Computed values

r²SCAN predicts that BeSeO3·H2O (space group P2_12_12_1, No. 19) has an average Bader volume of Be of 1.4 Å3, an average Bader volume of H of 1.6 Å3, an average Bader volume of Se of 15.1 Å3 and an average Bader volume of O of 15.6 Å3.